rhombohedral CrSbF₆ (R-3, #148) (+3% [1-100]/[0001] shear strain) was studied in GGA-PBEsol, where its lowest optical phonon at the zone centre (negative if imaginary) equals 84.56 cm⁻¹.
Within r²SCAN, tetragonal Cu₂Zr₂GeSiP₂ (P-4m2, #115) is found to have a density of 6.346 g/cm³, a mean distance to the nearest neighbour of 2.523 Å, a lattice constant a of 3.606 Å, a lattice constant c of 9.504 Å and a mean distance from the P site to its 8 nearest neighbours of 2.566 Å.
Within GGA-PBEsol, rhombohedral GaAsO₃ (R3m, #160) is found to have a lowest optical phonon at the zone centre (negative if imaginary) of 189.1 cm⁻¹, a mean electronic relative permittivity of 4.204, a long-wavelength refractive index (mean over directions) of 2.050 and a birefringence (extraordinary less ordinary index) of -0.064.
RbSrSb (P4/nmm) was studied in rSCAN, where its calculated band gap equals 1.6 eV.
Within PET-OMat-S (machine-learned potential), In3NAs2 (P3m1) is found to have a volume of 25 Å³/atom.
NbWAu8 (Cmmm) was studied in r²SCAN, where its volume equals 17 Å³/atom.
Within MACE-MPA-0 (machine-learned potential), trigonal Rb₃ClBr₂ (P-3m1, #164) is found to have a volume of 41 Å³/atom.
trigonal CaLaCu₂As₂ (calcium lanthanum copper arsenide) (P-3m1, #164) was studied in GGA-PBEsol (remark: doubtful: the average over energy may be far from the value at the Fermi level itself, and can even change the other way), where its density of states within about 0.2 eV of the Fermi level equals 0.327 states/eV per atom.
Ba2IrNiO6 (Fm-3m) (+2% biaxial strain in the (001) plane) was studied in HSE (remark: doubtful: two programs disagree under PBEsol), where its magnetic moment equals 0.5 μB/atom.
orthorhombic Cd₃MgSe₂S₂ (Cmm2, #35) was studied in r2SCAN+D3(BJ)-ATM, where its electron effective mass equals 0.17 m_e.
Within rSCAN, orthorhombic Pb₃S₂Se (Immm, #71) is found to have a volume of 27 Å³/atom.
hexagonal BaRh₃B₂ (barium rhodium boride) (P6/mmm, #191) (-1% (0001) biaxial strain) was studied in r²SCAN, where its density of states within about 0.2 eV of the Fermi level equals 0.312 states/eV per atom, its energy relative to the unstrained cell equals 3.586 meV/atom and its mean in-plane stress, positive in tension equals -4.091 GPa.
monoclinic ZrSn₂Te₆ (zirconium tin telluride) (C2/m, #12) was studied in HSE06+D3(BJ), where its formation energy equals -0.4 eV/atom.
Au2Ga2Te3Se (C2) was studied in r2SCAN+D3(BJ), where its calculated band gap equals 0.0 eV.
Within r2SCAN+rVV10, tetragonal Sr-Zn compound Sr₃Zn (P4/mmm, #123) is found to have a formation energy of -0.1 eV/atom.
Within r²SCAN, cubic CoPd₃Si₈ (cobalt palladium silicide) (Pm-3m, #221) (remark: without LO-TO splitting) is found to have a highest zone-center phonon of 397 cm-1.
tetragonal FrTl₂NbS₄ (francium thallium niobium sulfide) (I-42m, #121) was studied in r²SCAN, where its volume equals 33 Å³/atom.
Within optB88-vdW, AgAl2S3I (Cm) is found to have an electron effective mass of 0.25 m_e.
PdAu2Sn4 (R-3m) (+3% uniaxial strain along [0001]) was studied in GGA-PBEsol, where its calculated band gap equals 0.0 eV.
hexagonal WSnMo₂S₈ (tungsten tin molybdenum sulfide) (P-6m2, #187) was studied in rVV10, where its formation energy equals -0.7 eV/atom.
Within GFN1-xTB (tight binding), orthorhombic Pb₅Se₃Te₂ (Immm, #71) (pressure: 2 GPa) is found to have a volume of 27 Å³/atom.
Within GGA-PBEsol, monoclinic Nb-V-Zn compound NbV₂Zn₃ (C2/m, #12) (remark: without LO-TO splitting) is found to have a highest zone-center phonon of 269 cm-1.
Within HISS, rhombohedral CaCd₂ZnTe₄ (calcium cadmium zinc telluride) (R3m, #160) (remark: doubtful: the cell is unstable against strain in DFT) is found to have a shear modulus (Hill average) of 6.68 GPa, a Young's modulus (Hill average) of 18.96 GPa, an elastic constant C11 of 56.41 GPa, an elastic constant C12 of 29.35 GPa, an elastic constant C13 of 26.31 GPa and an elastic constant C33 of 72.25 GPa.
Within r²SCAN, triclinic CsSnGaF₆ (cesium tin gallium fluoride) (P1, #1) (uniaxial strain ∥ [001]: -3.6%) (remark: doubtful) is found to have a lowest optical phonon at the zone centre (negative if imaginary) of 28.16 cm⁻¹.